Within PET-OMat-S (machine-learned potential), FePd5 [Cmmm] is found to have a lowest optical-branch frequency at the BZ center (negative for an imaginary mode) of 117.3 cm⁻¹.